Simulation summary

Compound & Space group & System & Functional & Remark & Result \\
\hline
bare Co(0001) surface & - & Cl atom (bonded to Ta, and to 2 Co of the surface; one of 2 alike) of intact adsorbed TaCl5, coverage 1.19 per nm² & r²SCAN on r²SCAN+rVV10 geometries & - & Bader charge of Cl (ground state) -0.58 e; Bader charge of Cl (with the core hole, counting its charge) -0.06 e; adsorbate's gain of Bader electrons with the core hole (which overstates the charge transfer) 0.66 \\
AlSb (F-43m) with Zn on 1.56% of the Al sites (2.7×10²⁰ cm⁻³) & - & periodic array of neutral dopants, at the undoped r2SCAN+rVV10 lattice, no spin-orbit coupling & r2SCAN meta-GGA & not checked against measurements & Fermi level below the valence band edge 0.109 eV; Fermi level below the conduction band edge 1.546 eV \\
Si–N bond cleavage in Si(NHSiH$_3$)(NH$_2$)$_2$-NHSiH$_3$ (a silicon nitride cluster model) by HF$_2$⁻ with NH$_4$⁺ in aqueous solution & - & 3 further explicit waters, etchant at 1 mol/L, its parts already together, associative path & ωB97M-V/SMD//B3LYP-D4 & this method missed its lab check & electronic energy of the product complex relative to the separated reactants -117.7 kJ/mol \\
gas-phase reaction Hf(CH3O)(MeCp)2(CH3) + SiH3OSiOSiH3 → Hf(Si(CH3)(OSiH3)2)(CH3O)(MeCp)2 & - & second reactant: a molecular model of a twofold Si, which is a silylene; surface modeled: silica & r²SCAN-D4//ωB97X-D3(BJ) & not checked against measurements & activation enthalpy at 298 K (from separated reactants, singlet path) -9.0 kJ/mol \\
monoclinic HfO$_2$ & - & lithium–nitrogen complex (Li$_{i}$–N$_{O}$), charge +1, spin 1/2, on the O site with 3 Hf at a mean 2.08 Å, about C1 symmetry, nucleus: O with 3 Hf at 2.03 to 2.16 Å, 2.86 Å from the atom with the most spin & r²SCAN on HSE06 geometries & this charge is never the stable one; in a test radical the isotropic part was over 25% off the all-electron value & isotropic ¹⁷O hyperfine coupling a -9.20 MHz; axial ¹⁷O hyperfine coupling b (A∥ = a + 2b) -4.41 MHz \\
amorphous InGaZnO4 & - & hydroxyl's O at interstitial H (charge +1) & HSE06 ΔSCF on r²SCAN geometries & a learned potential made the glass; without the cell's charged background, about 0.2 eV higher per unit of positive charge; some sites aren't minima in HSE06; some sites include a lasting rearrangement of the glass & core-level O 1s binding-energy shift (relative to its element's mean in the defect-free film, mean over 66 sites) 1.41 eV; core-level O 1s binding-energy shift (relative to its element's mean in the defect-free film, lowest of 66 sites) 0.42 eV; core-level O 1s binding-energy shift (relative to its element's mean in the defect-free film, highest of 66 sites) 2.41 eV; core-level O 1s binding-energy shift (relative to its element's mean in the defect-free film, mean over the 4 sites where it's bonded to 2 In) 0.67 eV \\
monoclinic ZrO$_2$($\bar{1}$11) hydroxylated to 4.5 bridged OH groups/nm² & - & C atom (in CH3AlCl; bonded to 3 H and Al) of the adsorbed product of the step O-H* + AlMe2Cl → O-AlMeCl* + CH4, coverage 0.75 per nm² & PBEsol ΔSCF on r²SCAN+rVV10 geometries & not checked against measurements; the product may have lower forms & core-level C 1s binding-energy shift (relative to C bonded to 3 H and Al in gaseous AlMe2Cl) -1.71 eV \\
the gas-phase protolysis Ti(NH2)2Cl2 + NH3 → Ti(NH2)3Cl + HCl & - & - & CCSD(T)//ωB97X-D3(BJ) & the same calculation in ωB97M-V missed its lab check on activation energies; the saddle lies below the separated products; its basis overbinds saddles with such heavy atoms, so the barrier is probably too low & activation enthalpy at 298 K (from separated reactants, singlet path) 54.5 kJ/mol \\
amorphous SiC:H dielectric whose H atomic fraction is 42% (represented by Si$_{40}$C$_{44}$H$_{60}$) & - & reaction Si-CH3 + CH3OH → Si-OCH3 + CH4 of one molecule with one Si-CH3 bond, at one 1.88 Å bond picked as typical, with the attacked Si bonded to 4 C, and the leaving C to 3 H and 1 Si at angles of 106°, 108° and 120° to the bond & r²SCAN+rVV10 & this method missed its lab check on reaction energies; the glass is a bond-switching model & reaction energy (from the free gas and the empty glass, with the by-product removed to the gas, negative if favourable) -1.33 eV \\
HfO$_2$/SiO$_2$ bilayer on (001) silicon & - & Hf atom (bonded to 6 O at 1.97 to 2.20 Å; 4.9 Å into the amorphous HfO2 from the SiO2/HfO2 interface nearest the channel's upper face) in a stack & HSE06 hybrid DFT & one small model of the interface & intrinsic-atomic-orbital (IAO) charge of Hf (ground state) 1.56 e \\
gas-phase ligand exchange Co(Me-amd)2 + BH3 → CoH(Me-amd) + BH2N(C(CH3)(NCH3))(CH3) & - & Me-amd: N,N'-dimethylacetamidinate & ωB97X-D3(BJ) & - & Co-N distance (reacting bond in the first reactant) 2.03 Å; Co-N Mayer bond order (reacting bond in the first reactant) 1.08; Hirshfeld charge on the Co in the first reactant 0.37 e; B-H distance (reacting bond in the second reactant) 1.20 Å; B-H Mayer bond order (reacting bond in the second reactant) 0.98; Hirshfeld charge on the B in the second reactant 0.18 e \\
bimolecular gas-phase abstraction step OH + Ta(CH$_3$O)$_5$ → H$_2$O + Ta(CH$_3$O)$_4$(HCHO) & - & - & ωB97M-V//ωB97X-D3(BJ) & this method missed its lab check on transition metals' reaction enthalpies & reaction enthalpy at 298 K -98.9 kJ/mol; Gibbs energy of reaction at 100 °C and 1 bar -103.7 kJ/mol; Gibbs energy of reaction at 200 °C and 1 bar -105.1 kJ/mol; Gibbs energy of reaction at 300 °C and 1 bar -106.6 kJ/mol; Gibbs energy of reaction at 400 °C and 1 bar -108.1 kJ/mol \\
H-terminated Si(110) (one H per surface Si atom) & - & etch step (*Si)Si(OH)3 + H2O2(g) → *Si(OH) + Si(OH)4(g) (H2O2 breaking the last Si-Si back bond; once the site has reacted with 2 H2O), 1.25 nm² cell & HSE06-D3(BJ)//r²SCAN+rVV10 with a CCSD(T) cluster correction & not checked against measurements & adsorption energy before reaction (negative if bound) -0.49 eV \\
N dopant at the O site of amorphous Ga-Zn-O with cation ratio Ga:Zn = 1:2 & - & at an O site originally bonded to Ga at 1.89 Å, Ga at 1.95 Å, Zn at 2.09 Å, Zn at 2.15 Å & r2SCAN meta-GGA & a learned potential made the glass; not checked against measurements, and a related check on crystals missed; a single hole may be bound too weakly; one site in one model; may include the glass's own relaxation & transition level below conduction band (+1/0) 0.50 eV; transition level below conduction band (0/-1) 0.76 eV; transition level above valence band (+1/0) 1.08 eV; transition level above valence band (0/-1) 0.82 eV \\
amorphous 2:1:2 indium-gallium-zinc oxide & - & O atom (bonded to 2 In and 2 Ga; 3.93 Å from the defect) at interstitial H (charge -1; as a hydroxyl; nearest metals Zn at 2.4 Å, Zn at 2.5 Å, In at 2.7 Å, In at 2.9 Å and In at 3.0 Å) & HSE06 on r²SCAN geometries & such values missed their lab check; a learned potential made the glass; it may ionize in a larger cell; metals trap two of the electrons, and in HSE06 such forms are almost never as stable as charge +1; includes a lasting rearrangement of the glass & quadrupole coupling C_Q of ¹⁷O -3.78 MHz \\
ordered In$_{0.5}$Al$_{0.5}$P & P$\bar{4}$m2 & iridium-for-aluminum substitution (IrAl) & DD-RSH-CAM & spin-orbit coupling matters here, and is left out; less sure for a partly filled d or f shell; a charge may not be stable & transition level above valence band (-1/-2) 2.11 eV; transition level below conduction band (-1/-2) 0.27 eV \\
MoP & P-6m2 & free-standing 1.11 nm thick (0001) film, 7 atomic layers, both faces Mo-terminated, with 5.5 Cl atoms/nm² adsorbed in an ordered layer on the top face & r2SCAN meta-GGA & - & relaxed interlayer spacing (layers 1 and 2 from the top) 1.435 Å; relaxed interlayer spacing (layers 2 and 3 from the top) 1.662 Å; relaxed interlayer spacing (layers 3 and 4 from the top) 1.601 Å \\
Ru(0001), with a quarter layer of O in hcp hollows (2×2) & - & C atom (bonded to H and 2 C; one of 5 alike) of intact adsorbed (benzene)(1,3-cyclohexadiene)ruthenium, coverage 0.99 per nm² & RPBE ΔSCF on r²SCAN+rVV10 geometries & its lab check passed, but had no case like this; partly dissociated, with a bond stretched by over 18%; at best metastable, as a reacted form is lower & core-level C 1s binding energy (from the Fermi level, calibrated to one measured line) 283.99 eV \\
bare Cu(100) & - & surface Cu atom (bonded to 8 Cu, and to Cl of the adsorbate; 0.1 Å above the adsorbate-free surface's top heavy atom; one of 4 alike) beside adsorbed atomic Cl, coverage 0.99 per nm² & RPBE ΔSCF on r²SCAN+rVV10 geometries & - & core-level Cu 2p3/2 binding energy (from the Fermi level, calibrated to one measured line) 932.51 eV; core-level Cu 2p3/2 binding-energy shift (relative to the substrate's own line) -0.30 eV \\
perovskite-structured KNbO$_3$ & - & (111) film at +2% biaxial strain, space group Cm, pseudocubic axes a ≤ b ≤ c & DFT (PBEsol) & the same calculation in PBEsol on the r2SCAN+rVV10 structure missed its lab check & optical permittivity along a 5.28; optical permittivity along b 5.28; optical permittivity along c 5.28 \\
ordered GeSe$_{0.25}$S$_{0.75}$ & P$\bar{1}$ & bismuth-for-selenium substitution (BiSe), an ordered alloy & HSE06 hybrid DFT & spin-orbit coupling matters here, and is left out; a charge may not be stable; not checked against measurements & transition level above valence band (+1/0) 0.34 eV; transition level below conduction band (+1/0) 1.30 eV; transition level above valence band (0/-1) 0.55 eV; transition level below conduction band (0/-1) 1.09 eV \\
W(110) with an ordered (2×1) O adlayer in triply coordinated sites at θ = 1/2 & - & reaction AlMe3 → AlMe2* + Me* (dissociative adsorption), 1.13 nm² cell & RPBE//r²SCAN+rVV10 & not checked against measurements & reaction energy (from the separated reactants to the product) -0.71 eV; reaction energy (from the separated reactants to the product, at the best site found) -0.77 eV \\
amorphous oxide of Ga and Zn in the atomic ratio 2:1 & - & Zn atom (bonded to 5 O at 1.97 to 2.13 Å), defect-free, quenched sample 7 & LAK on r²SCAN geometries & such values missed their lab check; a learned potential made the glass & quadrupole coupling C_Q of ⁶⁷Zn 17.5 MHz \\
(101)-oriented alpha-cristobalite SiO$_2$ with 4.9 Q3 Si-OH surface sites per nm² & - & band of the bend of OH bonded to Si (mixed with the Si-O stretch of OH bonded to Si; one mode per cell) at the reacting site before the step O-MoCl4* + SiH4 → O-MoHCl3* + SiH3Cl (earlier: MoCl5 binds at O-H and loses Cl as HCl), 1.6 nm² cell & rev-vdW-DF2 & such values missed their lab check in r2SCAN+rVV10 & harmonic wavenumber 877 cm-1 \\